Simulation summary

At the MACE-MPA-0 (machine-learned potential) level, CaPbTeS (space group P4/mmm) shows a stiffness matrix element C44 of 16.13 GPa, a mixing enthalpy with respect to P4/mmm CaPbTe2 and P4/mmm CaPbS2 of 96.01 meV/atom, a Poisson's ratio (Hill) of 0.279, a polycrystalline longitudinal sound velocity of 3.682 km s⁻¹, a transverse wave speed cT in a polycrystalline solid of 2.040 km s⁻¹ and a Debye characteristic temperature from elastic data of 217.1 K.

According to BEEF-vdW, a (10-10)-oriented surface of FrSnAs (space group P6_3mc) (3.7 Å thick film) (remark: doubtful: it includes the strain energy of another functional's geometry) has a surface energy γ of 0.32 J m⁻².